{"compound": "trigonal V2N", "space_group": "P-31m", "system": "solute Bi atoms, rich limits set by the pure elements or spontaneous vacancies, ignoring other compounds", "method": "r2SCAN", "remark": "this method missed its lab check; this route is in doubt", "equilibrium activation energy of diffusion by V vacancies, from its most stable site (V-rich) [eV]": 3.37, "equilibrium activation energy of diffusion by V vacancies, from its most stable site (N-rich) [eV]": 1.73}